First-principles data

Cs4Ni3F10 in Cmce, no. 64, temp. 300 K / r2SCAN+U / cubic-to-harmonic force ratio in percent at classical thermal displacements: 27 / percent 4-phonon contribution to τ⁻¹ of heat-carrying phonons: 14 / percentage contribution of tunneling to thermal conductivity: 29